DFT results

HfCl4 adsorbed on a full inhibitor layer of 1,2-ethanedithiol (bound by ethanedithiol + OH* → C2H5S2* + H2O; 3.3 per nm²), less one molecule per cell, on amorphous HfO2 with 6.7 OH per 100 Å² of surface (A = 1.19 nm² per cell) was studied in transition-state theory on r2SCAN+rVV10 (remark: not checked against measurements; one patch of a glass that a learned potential made; with estimated vibrations), where its activation energy of non-dissociative desorption at 250 °C (Arrhenius) equals 1.30 eV, its base-10 logarithm of the Arrhenius A factor for non-dissociative desorption in s⁻¹ at 250 °C equals 17.7, its log10(k_des/s⁻¹) for molecular desorption at 150 °C equals 2.1, its log10(k_des/s⁻¹) for molecular desorption at 250 °C equals 5.1 and its log10(k_des/s⁻¹) for molecular desorption at 350 °C equals 7.1. Bis(ethylcyclopentadienyl)ruthenium adsorbed on a full inhibitor layer of (dimethylamino)dimethyl(octyl)silane (bound by SiMe2(nOct)(NMe2) + H* → SiC10H23* + C2H7N; 2.8 per nm²) on amorphous SiO2 with 4.1 OH per 100 Å² of surface (A = 1.45 nm² per cell) was studied in transition-state theory on ωB97M-V//r2SCAN+rVV10 (remark: not checked against measurements; one patch of a glass that a learned potential made; the slab has a lower form; with estimated vibrations), where its activation energy of non-dissociative desorption at 250 °C (Arrhenius) equals 1.15 eV, its log10(k_des/s⁻¹) for molecular desorption at 150 °C equals 4.5, its log10(k_des/s⁻¹) for molecular desorption at 250 °C equals 7.2 and its log10(k_des/s⁻¹) for molecular desorption at 350 °C equals 8.9. Within transition-state theory on r2SCAN+rVV10, Si(NCO)4 adsorbed on bare Ru(0001) (1.01 nm² cell) is found to have an activation energy of non-dissociative desorption at 250 °C (Arrhenius) of 2.89 eV, a base-10 logarithm of the Arrhenius A factor for non-dissociative desorption in s⁻¹ at 250 °C of 23.0, a log10(k_des/s⁻¹) for molecular desorption at 150 °C of -11.5, a log10(k_des/s⁻¹) for molecular desorption at 250 °C of -4.9, a log10(k_des/s⁻¹) for molecular desorption at 350 °C of -0.5 and a log10(k_des/s⁻¹) for molecular desorption at 450 °C of 2.7. MoCl5 adsorbed on a full inhibitor layer of p-toluidine (bound by toluidine → C7H8N* + ½ H2; 5.6 per nm²), less one molecule per cell, on bare TiN(100) slab (A = 1.78 nm² per cell) was studied in transition-state theory on rev-vdW-DF2//r2SCAN+rVV10 (remark: not checked against measurements; each molecule is taken to wait as the bound ion; the adsorbed precursor is ionized, so this holds only at about one per cell; with estimated vibrations), where its activation energy of non-dissociative desorption at 400 °C (Arrhenius) equals 0.95 eV, its log10(k_des/s⁻¹) for molecular desorption at 250 °C equals 7.6, its log10(k_des/s⁻¹) for molecular desorption at 400 °C equals 9.7 and its log10(k_des/s⁻¹) for molecular desorption at 550 °C equals 11.0. Within transition-state theory on rev-vdW-DF2//r2SCAN+rVV10, WF6 adsorbed on a full inhibitor layer of acetic acid (bound by AcOH → C2H3O2* + ½ H2; 7.4 per nm²), less one molecule per cell, on clean W(110) surface (A = 1.48 nm² per cell) (remark: not checked against measurements; the adsorbed precursor is ionized, so this holds only at about one per cell; with estimated vibrations) is found to have an activation energy of non-dissociative desorption at 400 °C (Arrhenius) of 0.85 eV, a log10(k_des/s⁻¹) for molecular desorption at 250 °C of 7.3, a log10(k_des/s⁻¹) for molecular desorption at 400 °C of 9.1 and a log10(k_des/s⁻¹) for molecular desorption at 550 °C of 10.3.